Simulation summary

- MgZrSe3 (P63/mmc): r2SCAN+rVV10 density 4.37 g/cm³, energy above competing phases 230 meV/atom, cohesive energy 4.48 eV/atom
- Si$_3$PH$_6$ (No. 199): r2SCAN density 0.45 g/cm³, energy above competing phases 34 meV/atom, cohesive energy 3.15 eV/atom
- KTlHfTiTe4 (P2/m): r2SCAN density 6.53 g/cm³, energy above competing phases 34 meV/atom, cohesive energy 3.77 eV/atom, states at Fermi level 0.31 per eV per atom
- MnFe3Al8 (C222): r2SCAN density 4.54 g/cm³, energy above competing phases 56 meV/atom, cohesive energy 4.03 eV/atom, states at Fermi level 0.20 per eV per atom
- ZnB4Sb3 (P-1): r2SCAN+rVV10 density 5.48 g/cm³, energy above competing phases 47 meV/atom, cohesive energy 4.38 eV/atom, states at Fermi level 0.09 per eV per atom
- Zn3GeO4 (P212121): r2SCAN density 5.29 g/cm³, cohesive energy 4.02 eV/atom
- double perovskite La$_2$FeCrO$_6$ (No. 14): r2SCAN+U density 6.65 g/cm³, energy above competing phases 9 meV/atom
- ReFeNi2 (C2/m): r2SCAN density 12.25 g/cm³, energy above competing phases 102 meV/atom, cohesive energy 5.39 eV/atom, states at Fermi level 0.61 per eV per atom